DFT results

In₃TeSe₃ (space group C2/m, monoclinic) / r2SCAN+rVV10 / bulk modulus 37 GPa
vanadium hydride V₃H₄ (space group Fd3̄m, cubic) / r²SCAN / bulk modulus 145 GPa
potassium zirconium telluride K₂ZrTe₃ (space group P2₁/c, monoclinic) / r²SCAN / bulk modulus 17 GPa
lithium bismuth oxide Li₄Bi₂O₅ (space group P1̄, triclinic) / r²SCAN / bulk modulus 56 GPa
pyrochlore Hf₂La₂O₇ / r²SCAN / bulk modulus 176 GPa
strontium gallium nitride Sr₃GaN₃ (space group P6₃/m, hexagonal) / r²SCAN / bulk modulus 67 GPa
MoBaTeO₅F₂ (space group P2₁/c, monoclinic) / r²SCAN / bulk modulus 40 GPa
BaPd2P2 (space group I4/mmm) / r²SCAN / bulk modulus 102 GPa
calcium phosphide CaP (space group P6̄2m, hexagonal) / r²SCAN / bulk modulus 56 GPa
InCdPSe (space group R3m, rhombohedral) / r2SCAN+rVV10 / bulk modulus 62 GPa
Sr2InTaO6 (space group P21/c) / r²SCAN / bulk modulus 161 GPa
Ag3PTe4 (space group Pmn21) / r2SCAN+rVV10 / bulk modulus 41 GPa
Cd₄GeSe₆ (space group Cc, monoclinic) / r²SCAN / bulk modulus 35 GPa
Heusler MnNi₂Si / r²SCAN / bulk modulus 195 GPa
lanthanum copper selenide LaCuSe₂ (space group P2₁/c, monoclinic) / r²SCAN / bulk modulus 63 GPa
Zr3TaC4 (space group Pm-3m) / r²SCAN / bulk modulus 257 GPa
BaBiO₄B (space group Pnma, orthorhombic) / r2SCAN+rVV10 / bulk modulus 60 GPa
nickel oxide Ni₅O₆ (space group C2/m, monoclinic) / r²SCAN / bulk modulus 171 GPa
LiZn3Ga (space group P21/m) / r²SCAN / bulk modulus 51 GPa
luzonite AlGa₃As₄ / r²SCAN / bulk modulus 73 GPa
intermetallic Mg₆NiRh₅ (space group Immm, orthorhombic) / r²SCAN / bulk modulus 123 GPa
AgMg2InTe4 (space group Pmn21) / r2SCAN+rVV10 / bulk modulus 41 GPa
KPd4F12 (space group R-3) / r²SCAN / bulk modulus 36 GPa
hafnium aluminum germanide Hf₂AlGe₃ (space group Amm2, orthorhombic) / r²SCAN / bulk modulus 117 GPa